Simulation summary

Formula & Theory & Activation barrier from the adsorbed reactant [eV] \\
\hline
CH$_3$CO* → CH$_3$* + CO* on Rh(211) & RPBE//rev-vdW-DF2 & 0.85 \\